wurtzite GaN, Sc-F pair (Sc_Ga–F_N), charge +2, atom: Sc with 3 N at 2.02 to 2.05 Å and 1 F at 2.09 Å, part of the defect by r2SCAN ΔSCF (remark: such values missed their lab check, which had only other elements) → Sc 2p core-level binding energy shift relative to substitutional Sc on the Ga site in charge state 0 1.46 eV, Sc 2p BE shift due to initial-state effects, relative to the Sc-on-Ga defect at q = 0 1.56 eV, final-state screening term in ΔEB(Sc 2p) relative to Sc_Ga(q = 0) -0.10 eV
bare rutile SnO2(110), ordered monolayer of the amine C12H27N (R-NH2 → RNH2*, R = dodecyl), 3.11 molecules per nm², 2 per cell by rev-vdW-DF2 (remark: this kind of calculation missed its lab check; sensitive to the slab's thickness; such tilts were far too large) → average chain tilt angle with respect to the surface normal 59 degrees
the reaction CH2CHC* → CHCHC* + H* on Al-terminated Ni2Al3(10-11) by RPBE//rev-vdW-DF2 (remark: not checked against measurements) → reaction energy with each species adsorbed separately 0.02 eV
boundary diffusion of C in hcp Ru along the (11-21)[1-100] symmetric tilt boundary by RPBE (remark: the same calculation in r2SCAN missed its lab check) → E(substitutional C) − E(most stable C state there) 1.26 eV, interstitial C energy relative to the most stable C site there 0.00 eV
interstitial O in amorphous In-Ga-Zn oxide (In:Ga:Zn = 2:3:1), mean over sites by HISS (remark: a learned potential made the glass; not checked against measurements; it may sooner change its charge at most sites; a lower hop is often missed) → lowest single-hop barrier (charge 0, the O-O bond passes to another pair of O) 1.72 eV
HfZrO4 (space group Pc), Y-Ta pair (Y_Hf–Ta_Hf), polar orthorhombic phase, Hf and Zr in alternate (001) planes, charge +1, spin 1/2, about C1 symmetry, nucleus: Ta with 7 O at 1.93 to 2.20 Å, part of the defect, 4.32 Å from the atom with the most spin by r2SCAN on HSE06 geometries (remark: transition-metal guests' couplings missed their lab check; a lower, rearranged state exists; the isotropic part lacks core polarization; in a test radical the isotropic part was over 25% off the all-electron value) → ¹⁸¹Ta anisotropic hyperfine parameter b (A∥ = a + 2b) 0.43 MHz
clean InP(110), reaction Mg (adatom) + In (top layer) → Mg (top layer) + In (adatom) (incorporation of an adatom), 1.47 nm² cell by r2SCAN+rVV10 (remark: not checked against measurements) → incorporation energy (negative if favorable) -0.72 eV
gaseous AlMe2(vinyl), name: dimethyl(vinyl)aluminium by binary-encounter-Bethe (BEB) theory on Hartree-Fock orbitals with an ωB97M-V threshold (remark: this method missed its lab check) → maximum of the total ionization cross section σ_ion(E) for electron collisions 14.2 Å²
monoclinic HfO2 (space group P21/c), Sc on Hf's site next to a vacancy of O, on the O site with 3 Hf neighbours at a mean 2.08 Å, net spin 0 μB at charge +1 and 1 μB at charge 0, in a metastable form at charge 0 by HSE06 (remark: such barriers missed their lab check, and real ones can be far lower) → electron capture barrier from Marcus theory (initial charge state +1) 0.02 eV
gaseous NbF5(thf), name: pentafluoro(tetrahydrofuran)niobium by PBE0-D3(BJ)//ωB97X-D3(BJ) (remark: not checked against measurements) → vertical IE 10.97 eV, adiabatic ionisation potential (AIP) for forming the cation as weakly bound fragments 9.81 eV, EA (vertical) 0.51 eV, adiabatic EA 1.23 eV, vertical detachment energy (VDE) of the anion 2.07 eV
Nb2N (space group P-31m), substitutional Os impurity at the Nb site (Os_Nb) by r2SCAN (remark: not checked against measurements) → heat of solution of osmium (references: bulk Os and bulk Nb) 2.70 eV
α-quartz SiO2, S-C pair (S_O–C_O), charge +1, spin 1/2, about C1 symmetry, nucleus: O with 2 Si at 1.58 to 1.63 Å, 3.98 Å from the atom with the most spin by HSE06 → spin-up minus spin-down p occupation in the atom's PAW sphere 0.009 electrons
amorphous In-Ga-O with In:Ga = 1:5, O atom (bonded to 4 Ga; 3.86 Å from the defect) at interstitial H (charge -1; as H on metal; nearest metals Ga at 1.5 Å, Ga at 2.7 Å, Ga at 2.8 Å, Ga at 2.9 Å and Ga at 3.1 Å) by r2SCAN (remark: not checked against measurements; a learned potential made the glass; usually not the lowest form at this charge; without the cell's charged background, about 0.2 eV higher per unit of positive charge; with the core hole its sign may differ) → initial-state O 1s core-level shift (CLS) from the mean O binding energy in the defect-free film 0.07 eV, O 1s binding energy shift without final-state effects, relative to the same atom in the absence of the defect -0.08 eV
2H-AlN, Zn-Ca pair (Zn_Al–Ca_Al), charge +1, spin 3/2, about Cs symmetry, nucleus: Al with 4 N at 1.86 to 1.90 Å, 1.9 Å from the atom with the most spin, mean of 2 alike, the lower in isotropic coupling's size of 2 such by r2SCAN on HSE06 geometries (remark: a state with opposed spins is lower; the ground state is unsure) → aluminum-27 nuclear quadrupole coupling eQV_zz/h 5.77 MHz, Voronoi atomic spin population ρ -0.005 electrons
a-InGaZnO (In:Ga:Zn = 3:2:1), O atom (bonded to 2 In and 2 Ga; 3.11 Å from the defect) at an O vacancy holding one H (charge -1; as H on metal; the missing O was bonded to 1 In, 1 Ga and 1 Zn; nearest metals In at 1.7 Å, Ga at 1.8 Å, Ga at 2.7 Å, Ga at 3.1 Å and In at 3.7 Å) by LAK on r2SCAN geometries (remark: such values missed their lab check; a learned potential made the glass; metals trap two of the electrons, and in HSE06 such forms are almost never as stable as charge +1; includes a lasting rearrangement of the glass) → ¹⁷O quadrupolar coupling constant C_Q -2.04 MHz
interstitial H in amorphous In2O3 (in cells of 150 atoms), mean over samples by HISS + transition-state theory with r2SCAN prefactors (remark: a learned potential made the glass; the activation energy is too high, to judge by measurements on In-Ga-Zn oxides) → activation energy Ea for diffusion of the defect with charge +1 between 100 and 400 °C 1.33 eV
amorphous In-Ga-O with In:Ga = 3:1, O atom (bonded to 2 In and 1 Ga; 3.22 Å from the defect) at an O vacancy holding one H (charge -1; as H on metal; the missing O was bonded to 3 In and 1 Ga; nearest metals In at 2.1 Å, In at 2.2 Å, Ga at 2.5 Å, In at 2.7 Å and In at 3.6 Å) by HSE06 on r2SCAN geometries (remark: such values missed their lab check; a learned potential made the glass; it may ionize in a larger cell; metals trap two of the electrons, and in HSE06 such forms are almost never as stable as charge +1) → ¹⁷O quadrupolar coupling constant C_Q 5.39 MHz
gas-phase ligand exchange MoH2(EtCp)2 + AlH3 → MoH3(EtCp) + AlH2(EtCp) by ωB97M-V//ωB97X-D3(BJ) (remark: not checked against measurements) → TS enthalpy at 298 K relative to separated reactants (singlet pathway, step 1 of 2) 85.8 kJ mol⁻¹
antipolar Pbca phase of HfO2 with Er substituted on 6.25% of the cation sites and 1.56% of the O sites vacant for charge compensation, in-plane lattice fixed to the polar phase's (111) plane at -2% biaxial strain, most stable orientation of this phase, one Hf30Er2O63 special quasirandom structure by HSE06 on r2SCAN+rVV10 geometries (remark: not checked against measurements) → energy relative to the polar orthorhombic Pca2_1 film -11.5 meV per formula unit
a-InGaZnO (In:Ga:Zn = 5:1:6), In atom (with a share of the trapped electrons; neighbours O at 2.07, 2.17 and 2.18 Å; nearest metal In at 2.89 Å; 1.57 Å from the defect) at an O vacancy with one H 2.6 Å away (charge -1; as H on metal; the missing O was bonded to 2 In and 2 Zn; the metals nearest to the vacant site are In at 1.6 Å, In at 1.9 Å, Zn at 2.6 Å, Zn at 2.7 Å and Zn at 2.9 Å) by r2SCAN (remark: a learned potential made the glass; it may ionize in a larger cell; metals trap two of the electrons, and in HSE06 such forms are almost never as stable as charge +1) → Δns in the atomic sphere relative to the same atom without the defect 0.14
HF-induced splitting of InCl2(H2O)-OIn(OH)2(H2O) (In2O3 model cluster) at its In–O bond with H3O⁺ as co-reactant under aqueous conditions, extra explicit H2O: 3, etchant: 1 M and pre-associated, path: alternative to the lowest found, first step: metal binds the incoming group by ωB97M-V/SMD//B3LYP-D4 (remark: this method missed its lab check; rough, as a constrained structure stands in for a saddle; a structure keeps a stray imaginary mode; the metal has fewer neighbors than in many solids, so may react far more easily than its film; the metal may hold too few waters; ωB97M-V's barriers on metals are below measured ones; forms with a further bridge, which can be much lower, were left out) → maximum Gibbs energy rise from the reactants or any minimum to a later transition state at 25 °C 53.8 kJ mol⁻¹
decomposition of surface-bound RhF6 to surface-bound RhF5 and F on Rh(111) with 7.9 coadsorbed CO per nm², 1.01 nm² surface supercell by rev-vdW-DF2 (remark: this method missed its lab check on clean surfaces' barriers; any barrier to entering the layer is left out) → transition-state energy referenced to the vapour-phase reactant -2.33 eV
zinc blende InP (space group F-43m), vacancy-As pair (V_P–As_P), most stable configuration on the diffusion path by r2SCAN (remark: a rival form or path lies close; this method missed its lab check) → V_rel (q = -1, EF = VBM) -20.4 Å^3, defect relaxation volume in charge state -1 at EF = E_CBM -34.1 Å^3
amorphous In-Zn-O with In:Zn = 1:3, O atom (bonded to 1 In and 3 Zn; 3.05 Å from the defect) at an O vacancy (charge +2; the missing O was bonded to 1 In and 3 Zn; nearest metals Zn at 2.2 Å, Zn at 2.4 Å, Zn at 2.4 Å, In at 2.6 Å and Zn at 3.1 Å) by r2SCAN (remark: not checked against measurements; a learned potential made the glass; without the cell's charged background, about 0.2 eV higher per unit of positive charge; with the core hole its sign may differ) → initial-state O 1s core-level shift (CLS) from the mean O binding energy in the defect-free film 0.30 eV, O 1s binding energy shift without final-state effects, relative to the same atom in the absence of the defect 0.07 eV